According to r2SCAN, Zn at the Σ3 (112)[1-10] symmetric tilt grain boundary (coherent twin) in bcc W (on W sites, solute coverage 2.71 atoms/nm²) has a shortest Zn–W interatomic distance of 2.70 Å, a Zn solute Bader net charge of -0.07 e and a solute-induced expansion normal to the boundary (relative to the clean boundary) of -0.04 Å.

At the r2SCAN on r2SCAN+rVV10 geometries level, a C atom (bonded to 2 F and 2 C; one of 4 alike) of intact adsorbed octafluorocyclobutane on ZrO<sub>2</sub>(-111) (monoclinic, hydroxylated, bridging OH at 4.5 nm⁻²) (adsorption density 0.75 nm⁻²) shows a ground-state Bader charge of C of 1.31 e, a final-state Bader charge of C, including the core-hole charge of 0.41 e, an increase in the adsorbate's Bader electron population with the core hole (an overestimate of the charge transfer) of 0.06 and a peak-to-peak variation of the initial-state carbon 1s shift among like atoms of 0.20 eV.

According to HSE06-D3(BJ)//r2SCAN+rVV10 with a CCSD(T) cluster correction, the etch step (*O)SiF2(CH3) + H2O(g) → *OH + SiF2(CH3)(OH)(g) (H2O breaking the last Si-O back bond) on hydroxylated α-cristobalite SiO<sub>2</sub>(101) (4.9 OH/nm², single silanols) (1.63 nm² supercell) (remark: r2SCAN+rVV10 missed its lab check on barriers) has an E<sub>a</sub> (from the adsorbed state) of 1.74 eV, a barrier height relative to the separated reactants of 1.10 eV and a reverse activation barrier with respect to the adsorbed final state of 1.36 eV.

At the ωB97M-V//r2SCAN+rVV10 level, the reaction Al(SCH3)2* + F* + CH3SH(g) → Al(SCH3)3* + HF(g) at a top Al atom (originally bonded to 3 O and 3 F) on fluorine-passivated α-Al<sub>2</sub>O<sub>3</sub>(0001) with 15.3 fluorine atoms per nm² (surface unit cell of 1.37 nm²) (remark: not checked against measurements; a state may be metastable) shows a reaction energy of the ligand uptake step of 2.05 eV.

At the rev-vdW-DF2 level, CH<sub>3</sub>OH adsorbed on Ru(0001) precovered with 1.3 cod per nm² (1.59 nm² cell, cod: 1,5-cyclooctadiene) (remark: this method missed its lab check on clean surfaces) shows an E<sub>ads</sub> (negative if bound) of -0.61 eV.

At the HSE06 level, Ga on Hf's site next to Ti on Hf's site in HfZrO4 (space group Pc) (an ordered alloy, in its lowest form at each charge) (remark: the pair may not be bound; the supercell may bias an open shell's anisotropy; not checked against measurements) shows a (-2/-3) charge transition level above the VBM at -1.5% hydrostatic volume change of 5.314 eV, a (-2/-3) charge transition level above the VBM at +1.5% hydrostatic volume change of 5.137 eV, a (-2/-3) charge transition level above the VBM at -2% biaxial strain in the (001) plane of 5.390 eV, a (-2/-3) charge transition level above the VBM at +2% biaxial strain in the (001) plane of 5.132 eV, a (-2/-3) charge transition level above the VBM at -1% strain under uniaxial stress along [100] of 5.211 eV and a (-2/-3) charge transition level above the VBM at +1% strain under uniaxial stress along [100] of 5.229 eV.

At the HSE06 level, the (H<sub>i</sub>–Ta<sub>Hf</sub>) defect complex in monoclinic HfO<sub>2</sub> (charge -1, spin 1/2, about C1 symmetry, nucleus: Hf with 7 O at 2.07 to 2.25 Å, 3.49 Å from the atom with the most spin) shows a N↑ − N↓ in the atom's Voronoi cell of 0.006 electrons and an atomic d spin population ρ<sub>d</sub> (PAW sphere) of 0.006 electrons.

According to HSE06, the (V<sub>Mg</sub>–F<sub>O</sub>) defect complex in periclase (MgO) (charge 0, spin 1/2, about C4v symmetry, nucleus: O with 5 Mg at 2.14 to 2.23 Å, with the most spin) (remark: HSE06, which gave the structure, may spread the hole too far) has an oxygen-17 hyperfine interaction tensor eigenvalue closest to zero of 69.0 MHz, a ¹⁷O HFC principal value A<sub>ii</sub> (second largest in magnitude) of 69.0 MHz, a principal component of A(¹⁷O) with the largest absolute value of -279 MHz and a core spin-polarisation contribution to A<sub>iso</sub>(¹⁷O) of 97.5 MHz.

At the HSE06-D3(BJ)//r2SCAN+rVV10 with a ωB97M-V cluster correction level, the reaction Si3H8(g) → Si3H7* + H* (dissociative adsorption) at two bonded surface atoms (bare Ge and bare Ge) on otherwise H-covered Ge(110) (1.36 nm² cell) (remark: r2SCAN+rVV10 missed its lab check on barriers; a lower path may exist) shows an E<sub>a</sub> from the adsorbed state of 1.04 eV, a transition state energy with respect to the isolated reactants of 0.38 eV, a reverse reaction barrier of 2.35 eV and an overall activation energy, largest rise from any state to a later one of 1.04 eV.

At the harmonic transition-state theory on r2SCAN+rVV10//rev-vdW-DF2 level, the reaction Ir(cyclo[CCH<sub>2</sub>CH<sub>2</sub>CHCHCH<sub>2</sub>CH<sub>2</sub>CH])(MeCp)* → Ir(MeCp)* + cyclo[CCH<sub>2</sub>CH<sub>2</sub>CHCHCH<sub>2</sub>CH<sub>2</sub>CH]* on Ir(111) (remark: the same calculation in rev-vdW-DF2 missed its lab check on barriers; an adsorbate's ring lies on the surface, and has nearly left its metal; only an estimate, as no saddle converged) shows a log10(k<sub>f</sub>/s⁻¹) at 200 °C of -5.1, a log10(k<sub>f</sub>/s⁻¹) at 300 °C of -1.7 and a log10(k<sub>f</sub>/s⁻¹) at 400 °C of 0.6.

According to harmonic transition-state theory on r2SCAN+rVV10//rev-vdW-DF2, the dissociation of adsorbed SiHN(C(CH<sub>3</sub>)(NCH(CH<sub>3</sub>)<sub>2</sub>))(CH(CH<sub>3</sub>)<sub>2</sub>) into adsorbed iPr-amd and adsorbed SiH on Co/Si-terminated CoSi<sub>2</sub>(110) (iPr-amd: N,N'-diisopropylacetamidinate) (remark: the same calculation in rev-vdW-DF2 missed its lab check on barriers; the barrier may be too low, as DFT didn't follow the whole path) has a log10(k<sub>f</sub>/s⁻¹) at 200 °C of 7.8, a log10(k<sub>f</sub>/s⁻¹) at 300 °C of 8.8, a log10(k<sub>f</sub>/s⁻¹) at 400 °C of 9.5 and a lg(k<sub>rev</sub>/s⁻¹) at 300 °C, site-normalised, unit coverages of 2.0.

At the optB88-vdW//rev-vdW-DF2 level, CO<sub>2</sub> on CO-precovered Rh(211) (5.6 CO/nm²) (1.07 nm² surface supercell) (remark: the same calculation in rev-vdW-DF2 missed its lab check on clean surfaces) shows an E<sub>ads</sub> (negative if bound) of -0.41 eV.

At the r2SCAN level, a Zn atom (bonded to 4 O; 2.91 Å from the defect) at an O vacancy with one H 2.0 Å away (charge -1; as H on metal; the missing O was bonded to 1 In and 2 Ga; the metals nearest to the vacant site are Ga at 1.5 Å, In at 1.6 Å, Ga at 2.3 Å, Ga at 3.3 Å and Zn at 3.6 Å) in a-In–Ga–Zn–O with cation ratio In:Ga:Zn = 1:4:1 (remark: not checked against measurements; a learned potential made the glass; metals trap two of the electrons, and in HSE06 such forms are almost never as stable as charge +1; without the cell's charged background, about 0.2 eV higher per unit of positive charge; with the core hole its sign may differ) shows a Zn 1s XPS binding energy shift (initial-state approximation) referenced to the mean of all Zn sites in the defect-free film of -0.18 eV and an initial-state ΔBE(Zn 1s) vs. the same atom without the defect of 0.06 eV.

At the r2SCAN level, Cl at the coincidence interface of Ru(0001) with Ti(0001) (one solute atom per 1.01 nm², matched at 16:13 surface cells, rotated by 13.9°, Ti strained by 2.2% and 2.2%) (remark: this method missed its lab check; an idealized interface, with no sites tried inside the Ti; a lower structure may exist; a lower, rearranged form isn't counted; the conductor would break within itself first) shows a Rice-Wang change in work of separation per solute atom, solute on the Ru fracture surface (negative if embrittling) of -4.54 eV and a change in work of separation per unit area (solute on the Ru fracture surface) of -0.72 J/m2.

According to PBEsol, vacancy-compensated, anion-doped Pca2₁ Hf<sub>0.5</sub>Zr<sub>0.5</sub>O<sub>2</sub> with N on 3.12% of anion sites and 1.56% of O sites empty (biaxially strained (0%) (111) film, one Hf<sub>16</sub>Zr<sub>16</sub>O<sub>61</sub>N<sub>2</sub> special quasi-random supercell, monodomain state, direction 1 the long axis and direction 3 the polar axis, with P measured from fluorite) (remark: not checked against measurements) has a C<sub>44</sub> of 81 GPa, a C<sub>55</sub> of 83 GPa and a C<sub>66</sub> of 116 GPa.

According to PBE0-D3(BJ) on r2SCAN+rVV10 geometries, the reaction Si-O + HF → Si-F + H-O of one molecule with one Si-O bond in amorphous Y2Si2O7 (lowest found in a search over such bonds) (remark: the same calculation in r2SCAN+rVV10 missed its lab check on reaction energies; a learned potential made the glass; the search is unsure in glasses with a metal) has a reaction energy relative to the gas-phase molecule and the pristine glass (negative = exothermic) of -1.30 eV.

At the transition-state theory on RPBE//r2SCAN+rVV10 level, the etch step (*N)2(*NH)SiF + H2O(g) → (*N)(*NH)SiF(OH) + *NH (H2O breaking the Si-N back bond (to *N)) on β-Si<sub>3</sub>N<sub>4</sub>(0001) with F and NH coverages of 6.0 and 6.0 nm⁻² (1.50 nm² supercell) (remark: r2SCAN+rVV10 missed its lab check on barriers) shows a decadic logarithm of the barrier-crossing frequency per vacant site in s⁻¹ from the gas at 1 Torr and 25 °C of -29.8, a decadic logarithm of the barrier-crossing frequency per vacant site in s⁻¹ from the gas at 1 Torr and 250 °C of -16.4 and a decadic logarithm of the barrier-crossing frequency per vacant site in s⁻¹ from the gas at 1 Torr and 600 °C of -9.2.

According to HSE06, interstitial Si in InAlP2 (space group P-4m2) (with the pure elements as reservoirs) (remark: a lower state may be missing; not checked against measurements) has a defect formation energy ΔH<sub>D</sub>,q (q = -2, E<sub>F</sub> = E<sub>V</sub>) of 8.04 eV.

According to r2SCAN, the (Ti<sub>Ga</sub>–C<sub>O</sub>) defect complex in β-Ga<sub>2</sub>O<sub>3</sub> (space group C2/m) (net charge +1, O and Ga sites with O–Ga bond lengths of 1.84–1.94 Å (×3) and 1.94–2.07 Å (×6) respectively) (remark: such values missed their lab check) has a mean O 1s BE shift vs. defect-free bulk in the initial-state approximation (2 atoms 2.2 Å from the defect centre, lower-valued of 2 groups at this distance) of 0.35 eV, an initial-state O 1s core-level binding energy shift relative to the pristine crystal for an atom 2.2 Å from the defect center (higher value of 2 inequivalent site types at that distance) of 2.54 eV, a ΔE<sub>B</sub>(O 1s) relative to the perfect crystal (initial state, mean of 2 atoms 2.4 Å from the defect centre) of 0.80 eV, an initial-state O 1s core-level binding energy shift relative to the pristine crystal for an atom 2.9 Å from the defect center of 0.39 eV, an initial-state O 1s core-level binding energy shift relative to the pristine crystal for an atom 3.7 Å from the defect center of 0.14 eV and an initial-state O 1s core-level binding energy shift relative to the pristine crystal for an atom 3.8 Å from the defect center of 0.14 eV.

According to optB86b-vdW on r2SCAN geometries, vacancy-mediated migration of germanium in cubic RuAl (space group Pm-3m) (Ge substituting for Ru together with an Ru vacancy as the initial state, whose lowest-energy solute-vacancy complex places Ge on an Al site) (remark: not checked against measurements; the host rearranges differently round the pair and the lone vacancy) has a solute–vacancy binding enthalpy at 0 K (positive when the pair is bound) of 0.52 eV.

According to r2SCAN+rVV10, the band of the antisymmetric C-H stretch of CH3 bonded to N (the lower in wavenumber of 2 such; 7 modes per cell) at the reacting site after the step O-H* + Hf(NMe2)4 → O-Hf(NMe2)3* + HNMe2 on (0001) face of 4H-SiC with each surface silicon capped by a single OH group (1.0 nm² supercell) (remark: an idealized termination; the product may have lower forms) has a mean length of the bonds involved in the stretch of 1.102 Å and a longitudinal Cartesian force constant between the bonded atoms of 27.3 eV/Å².

At the r2SCAN level, vacancy-mediated migration of platinum in tetragonal IrO<sub>2</sub> (space group P4<sub>2</sub>/mnm) (substitutional on the Ir site, paired with V_Ir) (remark: not checked against measurements; a structure wasn't relaxed in its final electronic state) shows a solute–vacancy binding enthalpy at 0 K (positive when the pair is bound) of 0.06 eV.

According to HSE06, the (V<sub>Ga</sub>–Si<sub>Ga</sub>) defect complex in zinc-blende GaAs (space group F-43m) (charge -1, spin 1/2, about C1 symmetry, nucleus: As with 4 Ga at 2.45 to 2.47 Å, 4.09 Å from the atom with the most spin) has an arsenic-75 quadrupolar coupling constant C<sub>Q</sub> of 11.1 MHz, an EFG asymmetry (V<sub>xx</sub> − V<sub>yy</sub>)/V<sub>zz</sub> of 0.42, a N↑ − N↓ in the atom's Voronoi cell of 0.036 electrons, a PAW-sphere s spin population of the atom of 0.001 electrons and a local p-channel spin population (PAW-sphere projection) of 0.021 electrons.

According to B3LYP-D4/C-PCM, the aqueous oxidation of the Si-Ge bond of Si(OH)-Ge at a corner of a ten-atom cage cut from silicon and capped with H, as on a (111) face, with Si elsewhere (a cluster model of SiGe) by HO2⁻ (3 further explicit waters, etchant at 1 mol/L, multistep oxidation) (remark: this method missed its lab check; ωB97M-V's barriers for Ge and SiGe are far above those from measured etch rates) has a ΔG(lower → upper point) at T = 25 °C using the barrier-determining pair from ωB97M-V of 52.9 kJ mol⁻¹.

At the HSE06 level, the (H<sub>i</sub>–Li<sub>Ga</sub>) defect complex in α-GaN (charge +1, spin 1, about Cs symmetry, nucleus: Ga with 4 N at 1.93 to 1.95 Å, 1.95 Å from the atom with the most spin, mean of 2 alike, the higher in isotropic coupling's size of 2 such) shows a ⁶⁹Ga nuclear quadrupole coupling eQV_zz/h of 14.6 MHz, an EFG asymmetry (V<sub>xx</sub> − V<sub>yy</sub>)/V<sub>zz</sub> of 0.09, a N↑ − N↓ in the atom's Voronoi cell of -0.006 electrons, a PAW-sphere s spin population of the atom of -0.006 electrons, a local p-channel spin population (PAW-sphere projection) of -0.010 electrons and an atomic d spin population ρ<sub>d</sub> (PAW sphere) of 0.010 electrons.

At the r2SCAN+rVV10 level, PH<sub>3</sub> on fluorinated hex-La<sub>2</sub>O<sub>3</sub>(0001), 15.0 F per nm² (molecular adsorbate, areal density 0.83 nm⁻²) (remark: one of several forms of this termination; the surface is metastable, as it has a lower form) shows a d<sub>min</sub>(P_ads-La_surf) of 3.24 Å and a largest change in phosphorus-hydrogen bond length on adsorption of -0.007 Å.

According to r2SCAN-D4/SMD//B3LYP-D4, the aqueous cleavage of the Si-O bond of Si(OH)3-OH by water (helped by acetic acid) (associative pathway, 3 additional explicit waters, etchant concentration 1 mol/L) (remark: this method missed its lab check) has an activation free energy at 25 °C (largest rise from the reactants or any earlier minimum) of 58.2 kJ mol⁻¹ and a log10 of the Eyring rate constant per bond (s⁻¹) at 25 °C and 1 M etchant of 2.6.

According to r2SCAN+rVV10//rev-vdW-DF2, the reaction Ni(CH2CHCH)* → Ni* + CH2CHCH* on Ni-terminated δ-Ni2Si(100) (axes b < a < c) precovered with 8.6 SiCl per nm² (1.05 nm² cell) (remark: the same calculation in rev-vdW-DF2 missed its lab check on clean surfaces' barriers; the layer rearranges into a higher form than its reference, and a lower one may exist; the layer has a lower arrangement that the search missed; the barrier may be far too high, as the path may not begin at the reactant's lowest pose; the saddle has no imaginary mode on a rigid slab) has an E<sub>a</sub> from the adsorbed reactant of 2.09 eV.

At the HSE06 level, Si on In's site next to a vacancy of In in zinc-blende InP (space group F-43m) (charge -1, spin 1/2, about C1 symmetry, nucleus: In with 4 P at 2.54 to 2.57 Å, 2.55 Å from the atom with the most spin) shows a N↑ − N↓ in the atom's Voronoi cell of 0.005 electrons, a PAW-sphere s spin population of the atom of -0.004 electrons, a local p-channel spin population (PAW-sphere projection) of -0.003 electrons and an atomic d spin population ρ<sub>d</sub> (PAW sphere) of 0.009 electrons.

According to r2SCAN, an O atom (bonded to 4 Ga; to 3 Ga without the defect; 3.79 Å from the defect) at interstitial H (charge -1; as a hydroxyl; nearest metals Ga at 2.5 Å, In at 2.7 Å, Ga at 2.7 Å, Ga at 2.9 Å and Ga at 2.9 Å) in amorphous indium gallium oxide with an atomic In:Ga ratio of 1:5 (remark: such values missed their lab check; a learned potential made the glass; metals trap two of the electrons, and in HSE06 such forms are almost never as stable as charge +1) has a ¹⁷O quadrupolar coupling constant C_Q of 3.84 MHz and an electric-field-gradient (EFG) asymmetry η of 0.18.

According to DD-PBE0 on HSE06 geometries, the (Sb<sub>Si</sub>–Au<sub>Si</sub>) defect complex in Si-I (charge +1, spin 1/2, about Cs symmetry, nucleus: Si with 4 Si at 2.35 to 2.37 Å, 7.81 Å from the atom with the most spin, mean of 2 alike) (remark: the ground state is unsure; the isotropic part lacks core polarization) has an A<sub>iso</sub>(²⁹Si) of -9.10 MHz and an A<sub>dip</sub>(²⁹Si) (A∥ = A<sub>iso</sub> + 2A_dip) of -2.26 MHz.

According to CCSD(T)//ωB97X-D3(BJ), the gas-phase dissociation SiMe3(iBu) → SiMe3 + iBu (remark: not checked against measurements) has a bond dissociation energy (BDE) at 0 K of 3.81 eV.